Simulation summary

At the PBEsol level, Bi3GaO [Pm-3m] (remark: without LO-TO splitting) shows a highest zone-center phonon of 145 cm-1.

At the HSE06 level, calcium ferrite-type strontium indate (-1% equibiaxial strain in (010)) shows a calculated smallest direct gap of 3.588 eV. Measurements on unstrained SrIn2O4 (tunnel structure, Pnma) find a band gap of 3.6 eV.

According to revPBE0, Sn4SSeTe2 [R3m] (+3.6% equibiaxial strain in (11-20)) (remark: doubtful: the cells may differ in a second way, such as a distortion that only some of them made, so their differences needn't come from the stated change) has a calculated smallest direct gap of 1.254 eV and an energy relative to the unstrained cell of 11.48 meV/atom.

According to r2SCAN0+SOC, CsMgN3O6 [R3] has a volume of 13.4 Å³/atom.

At the r²SCAN level, AuGeTe4 [C2/m] shows a density of states within about 0.2 eV of the Fermi level of 0.491 states/eV per atom.

According to DD-r2SCANH, magnesium zirconate (MgZrO3) [R-3c] has a calculated band gap of 6.72 eV.

According to SevenNet-l3i5 (machine-learned potential), Ta2VMoC4 [R3m] has a shear modulus (Hill average) of 109.0 GPa, a Young's modulus (Hill average) of 292.7 GPa, an elastic constant C11 of 459.1 GPa, an elastic constant C12 of 224.6 GPa, an elastic constant C13 of 246.4 GPa and an elastic constant C33 of 440.2 GPa.

At the PBEsol level, Nb2Pd2LiAg [Amm2] (on the lattice of Zr2Pd2LiAg) (remark: without LO-TO splitting) shows a highest zone-center phonon of 412 cm-1.

According to RPA@r2SCAN, Mo2WB6 [R-3m] (remark: doubtful: the cell and its end members may not have kept one structure) has an energy of mixing from MoB2 and WB2 in the P6/mmm structure of -6.295 meV/atom.

According to LDA (VWN), In2PSb [C2/m] has a density of states within about 0.2 eV of the Fermi level of 0.473 states/eV per atom and a mean Fermi velocity of 8.125 10⁵ m/s.

According to PBEsol, SrNiAuAg [R3m] has a density of states within about 0.2 eV of the Fermi level of 0.501 states/eV per atom, a mean Fermi velocity of 5.460 10⁵ m/s, a shear modulus (Hill average) of 23.36 GPa, a Young's modulus (Hill average) of 61.63 GPa, an elastic constant C11 of 122.3 GPa and an elastic constant C12 of 51.21 GPa.

According to rev-vdW-DF2, strontium hexafluorogermanate (SrGeF6) [Fm-3m] (-2.4% equibiaxial strain in (111)) has a volume of 18.9 Å³/atom.